Calculated properties

Within DFT-r2SCAN, Ta5Si4 (P6/mmm, No. 191) is found to have a theoretical density of 12.13 g/cm3, a decomposition energy (negative if stable) of 221 meV atom⁻¹, a cohesive energy Ec of 6.89 eV per atom and an electronic density of states at the Fermi level N(EF) of 0.58 per eV per atom. Within DFT-r2SCAN, Cu2ZnTcO6 (P1) is found to have a theoretical density of 6.03 g/cm3, a decomposition energy (negative if stable) of 115 meV atom⁻¹ and a cohesive energy Ec of 4.39 eV per atom. CrLi2Se2 (I-42d, No. 122) was studied in r²SCAN+rVV10, where its theoretical density equals 3.48 g/cm3, its decomposition energy (negative if stable) equals 186 meV atom⁻¹, its cohesive energy Ec equals 3.45 eV per atom and its electronic density of states at the Fermi level N(EF) equals 0.39 per eV per atom. KAsF4 (P21, No. 4) was studied in DFT-r2SCAN, where its theoretical density equals 3.15 g/cm3 and its decomposition energy (negative if stable) equals 13 meV atom⁻¹. Within DFT-r2SCAN, NaLi4NbO5 (P-1) is found to have a theoretical density of 3.32 g/cm3, a decomposition energy (negative if stable) of 14 meV atom⁻¹ and a cohesive energy Ec of 4.95 eV per atom. Within DFT-r2SCAN, Ga3Hf5 (P63/mcm, No. 193) (without spin polarization) is found to have a theoretical density of 11.74 g/cm3, a cohesive energy Ec of 5.55 eV per atom and an electronic density of states at the Fermi level N(EF) of 0.87 per eV per atom. When SnHg2Se4 (I-4) is measured, the density is 7.03 g/cm³ (thiogallate (defect chalcopyrite)). SnHg2Se4 (I-4, No. 82) was studied in DFT-r2SCAN, where its theoretical density equals 6.83 g/cm3, its decomposition energy (negative if stable) equals 1 meV atom⁻¹ and its cohesive energy Ec equals 2.37 eV per atom. FeBrF (Cm, No. 8) was studied in r²SCAN+rVV10, where its theoretical density equals 4.50 g/cm3, its decomposition energy (negative if stable) equals 162 meV atom⁻¹ and its cohesive energy Ec equals 3.81 eV per atom. TiTl2Br6 (I4/m, No. 87) was studied in r²SCAN+rVV10, where its theoretical density equals 5.81 g/cm3, its decomposition energy (negative if stable) equals -47 meV atom⁻¹ and its cohesive energy Ec equals 3.27 eV per atom. LaRhB2O6 (R-3, No. 148) was studied in r²SCAN+rVV10, where its theoretical density equals 5.31 g/cm3, its decomposition energy (negative if stable) equals 57 meV atom⁻¹ and its cohesive energy Ec equals 6.52 eV per atom. In experiments on ZnIn2Te4 (I-4), the density is 5.83 g/cm³ (defect chalcopyrite). Within DFT-r2SCAN, defect chalcopyrite zinc indium telluride is found to have a theoretical density of 5.56 g/cm3, a decomposition energy (negative if stable) of -23 meV atom⁻¹ and a cohesive energy Ec of 2.70 eV per atom. Within DFT-r2SCAN, Pt3Hg2O8 (C2/m, No. 12) (without spin polarization) is found to have a theoretical density of 11.56 g/cm3 and a cohesive energy Ec of 3.60 eV per atom. Within r²SCAN+rVV10, Pb2K2Se3 (I213, No. 199) is found to have a theoretical density of 5.76 g/cm3 and a cohesive energy Ec of 3.24 eV per atom. Within DFT-r2SCAN, VTiNaO5 (C2/c, No. 15) is found to have a theoretical density of 3.38 g/cm3 and a cohesive energy Ec of 5.89 eV per atom. NaOsAsO6 (P312) (no spin) was studied in DFT-r2SCAN, where its theoretical density equals 5.66 g/cm3, its cohesive energy Ec equals 4.54 eV per atom and its electronic density of states at the Fermi level N(EF) equals 0.173 per eV per atom. Within r²SCAN+rVV10, Hf8B3Te6 (R-3m) is found to have a theoretical density of 10.45 g/cm3, a decomposition energy (negative if stable) of 52 meV atom⁻¹, a cohesive energy Ec of 5.99 eV per atom and an electronic density of states at the Fermi level N(EF) of 0.51 per eV per atom. Within DFT-PBE, Sc3CoC4H (Immm) is found to have a theoretical density of 4.48 g/cm3, a decomposition energy (negative if stable) of 11 meV atom⁻¹, a cohesive energy Ec of 6.12 eV per atom and an electronic density of states at the Fermi level N(EF) of 0.24 per eV per atom. Within DFT-r2SCAN, V4NbC4 (I4/m, No. 87) is found to have a theoretical density of 6.15 g/cm3, a decomposition energy (negative if stable) of 76 meV atom⁻¹, a cohesive energy Ec of 6.76 eV per atom and an electronic density of states at the Fermi level N(EF) of 0.69 per eV per atom. Within DFT-r2SCAN, Ga3Os (P42/mnm, No. 136) is found to have a theoretical density of 9.30 g/cm3 and a cohesive energy Ec of 4.45 eV per atom. AgFe3O6 (C2/m) was studied in r²SCAN+U, where its theoretical density equals 4.93 g/cm3 and its decomposition energy (negative if stable) equals 163 meV atom⁻¹. W5Hf3Si2H10 (P4mm, No. 99) was studied in DFT-r2SCAN, where its theoretical density equals 13.21 g/cm3, its decomposition energy (negative if stable) equals 94 meV atom⁻¹, its cohesive energy Ec equals 4.77 eV per atom and its electronic density of states at the Fermi level N(EF) equals 0.23 per eV per atom. Zn2Mn (Fd-3m, No. 227) was studied in DFT-PBE, where its theoretical density equals 7.11 g/cm3, its decomposition energy (negative if stable) equals 112 meV atom⁻¹, its cohesive energy Ec equals 1.95 eV per atom and its electronic density of states at the Fermi level N(EF) equals 0.39 per eV per atom. Within DFT-r2SCAN, In4Ni9Sc3 (Pm-3m, No. 221) is found to have a theoretical density of 8.05 g/cm3, a decomposition energy (negative if stable) of 74 meV atom⁻¹, a cohesive energy Ec of 4.31 eV per atom and an electronic density of states at the Fermi level N(EF) of 0.63 per eV per atom. HgRbCs2F5 (Pmm2, No. 25) was studied in DFT-r2SCAN, where its theoretical density equals 5.13 g/cm3, its decomposition energy (negative if stable) equals 28 meV atom⁻¹ and its cohesive energy Ec equals 3.26 eV per atom.